compound, space group, system, theory, remark, result, experiment
orthorhombic MoW2Si6, "C222, No. 21", "+1% (010) biaxial strain, out-of-plane dimension fixed", PET-MAD-S 1.6 (machine-learned potential), -, energy relative to the unstrained structure 3.966 meV/atom; average in-plane stress (σ_xx + σ_yy)/2 (tensile > 0) 4.767 GPa, -
Sc2InGaSe6, P-3m1, -, SevenNet-l3i5 (machine-learned potential), -, mean atomic volume 26.8 Å³ per atom, -
hexagonal In3Au, "P6_3/mmc, No. 194", -, PBE+D3(BJ), -, N(E) within ~0.2 eV of E_F 0.400 states/eV per atom, -
AlBN2, P-6m2, -, PBE+D3(BJ), -, mean atomic volume 12.2 Å³ per atom, -
Li5CrGe2O8, C2, -, PBE+U, -, length of lattice vector a 7.526 Å; cell length b 7.839 Å; c 6.310 Å; cell angle beta (conventional cell) 90.50 degrees, -
HgZnS2, P63mc, +0.8% uniaxial strain along [11-20], r2SCAN, -, length of lattice vector a 3.965 Å; c 13.24 Å; ρ 6.045 g/cm³; mean NN distance 2.389 Å; distance from zinc to the closest atom in its first coordination shell 2.320 Å; maximum distance from Zn to its first-shell neighbors 2.403 Å, -
trigonal AlGaP2, "P3m1, No. 156", -, PBE, without LO-TO splitting, highest Γ-point phonon frequency 425 cm⁻¹, -
WZ gallium arsenide, -, -, PBE+D3(BJ), -, theoretical band gap E_g 0.39 eV, GaAs (phase not stated): band gap = 1.43 eV (low-temperature grown)